First-principles data

ZnRh$_{2}$Se$_{4}$ (Fd$\bar{3}$m) was studied in r²SCAN, where its vibrational free energy at 50 K equals 33 meV atom⁻¹, its vibrational free energy at 100 K equals 30 meV atom⁻¹, its vibrational free energy at 200 K equals 13 meV atom⁻¹, its vibrational free energy at 298 K equals -15 meV atom⁻¹, its vibrational free energy at 600 K equals -142 meV atom⁻¹ and its vibrational free energy at 1000 K equals -370 meV atom⁻¹.
Within r2SCAN+rVV10, LaI (P63/mmc) is found to have a vibrational free energy at 50 K of 17 meV atom⁻¹, a vibrational free energy at 100 K of 10 meV atom⁻¹, a vibrational free energy at 200 K of -20 meV atom⁻¹, a vibrational free energy at 298 K of -61 meV atom⁻¹, a vibrational free energy at 600 K of -233 meV atom⁻¹ and a vibrational free energy at 1000 K of -520 meV atom⁻¹.
Within r2SCAN+U, Sr$_{5}$Mn$_{5}$O$_{13}$ (P4/m) is found to have a vibrational free energy at 50 K of 58 meV atom⁻¹, a vibrational free energy at 100 K of 57 meV atom⁻¹, a vibrational free energy at 200 K of 47 meV atom⁻¹, a vibrational free energy at 298 K of 29 meV atom⁻¹, a vibrational free energy at 600 K of -63 meV atom⁻¹ and a vibrational free energy at 1000 K of -242 meV atom⁻¹.
ThCl4 (I41/a) was studied in r2SCAN+rVV10, where its vibrational free energy at 50 K equals 30 meV atom⁻¹, its vibrational free energy at 100 K equals 25 meV atom⁻¹, its vibrational free energy at 200 K equals 5 meV atom⁻¹, its vibrational free energy at 298 K equals -27 meV atom⁻¹, its vibrational free energy at 600 K equals -165 meV atom⁻¹ and its vibrational free energy at 1000 K equals -409 meV atom⁻¹.
tau7-Fe$_{2}$Al$_{3}$Si$_{3}$ was studied in r²SCAN, where its vibrational free energy at 50 K equals 53 meV atom⁻¹, its vibrational free energy at 100 K equals 52 meV atom⁻¹, its vibrational free energy at 200 K equals 43 meV atom⁻¹, its vibrational free energy at 298 K equals 25 meV atom⁻¹, its vibrational free energy at 600 K equals -68 meV atom⁻¹ and its vibrational free energy at 1000 K equals -249 meV atom⁻¹.
Within r²SCAN, yttrium sulfofluoride (YSF) (Pnma) is found to have a vibrational free energy at 50 K of 42 meV atom⁻¹, a vibrational free energy at 100 K of 39 meV atom⁻¹, a vibrational free energy at 200 K of 25 meV atom⁻¹, a vibrational free energy at 298 K of 1 meV atom⁻¹, a vibrational free energy at 600 K of -113 meV atom⁻¹ and a vibrational free energy at 1000 K of -323 meV atom⁻¹.
Cu$_{2}$HgGeTe$_{3}$S (Cm) was studied in r2SCAN+rVV10, where its vibrational free energy at 50 K equals 24 meV atom⁻¹, its vibrational free energy at 100 K equals 17 meV atom⁻¹, its vibrational free energy at 200 K equals -9 meV atom⁻¹, its vibrational free energy at 298 K equals -47 meV atom⁻¹, its vibrational free energy at 600 K equals -206 meV atom⁻¹ and its vibrational free energy at 1000 K equals -476 meV atom⁻¹.
LuBiO$_{3}$ (R3c) was studied in r²SCAN, where its vibrational free energy at 50 K equals 50 meV atom⁻¹, its vibrational free energy at 100 K equals 47 meV atom⁻¹, its vibrational free energy at 200 K equals 32 meV atom⁻¹, its vibrational free energy at 298 K equals 9 meV atom⁻¹, its vibrational free energy at 600 K equals -102 meV atom⁻¹ and its vibrational free energy at 1000 K equals -306 meV atom⁻¹.
Cs2V4O9 (P42/m) was studied in r2SCAN+U, where its vibrational free energy at 50 K equals 67 meV atom⁻¹, its vibrational free energy at 100 K equals 64 meV atom⁻¹, its vibrational free energy at 200 K equals 51 meV atom⁻¹, its vibrational free energy at 298 K equals 30 meV atom⁻¹, its vibrational free energy at 600 K equals -69 meV atom⁻¹ and its vibrational free energy at 1000 K equals -254 meV atom⁻¹.
Within r2SCAN+rVV10, IrS4 (P21/c) is found to have a vibrational free energy at 50 K of 47 meV atom⁻¹, a vibrational free energy at 100 K of 45 meV atom⁻¹, a vibrational free energy at 200 K of 32 meV atom⁻¹, a vibrational free energy at 298 K of 10 meV atom⁻¹, a vibrational free energy at 600 K of -97 meV atom⁻¹ and a vibrational free energy at 1000 K of -296 meV atom⁻¹.
SrCr$_{2}$As$_{2}$ (I4/mmm) was studied in r²SCAN, where its vibrational free energy at 50 K equals 28 meV atom⁻¹, its vibrational free energy at 100 K equals 24 meV atom⁻¹, its vibrational free energy at 200 K equals 3 meV atom⁻¹, its vibrational free energy at 298 K equals -29 meV atom⁻¹, its vibrational free energy at 600 K equals -169 meV atom⁻¹ and its vibrational free energy at 1000 K equals -415 meV atom⁻¹.
AlSiSe (R-3m) was studied in r2SCAN+rVV10, where its vibrational free energy at 50 K equals 48 meV atom⁻¹, its vibrational free energy at 100 K equals 45 meV atom⁻¹, its vibrational free energy at 200 K equals 31 meV atom⁻¹, its vibrational free energy at 298 K equals 9 meV atom⁻¹, its vibrational free energy at 600 K equals -101 meV atom⁻¹ and its vibrational free energy at 1000 K equals -303 meV atom⁻¹.